HfZnGa (P63/mmc) was studied in HSE06, where its theoretical energy gap equals 0.00 eV.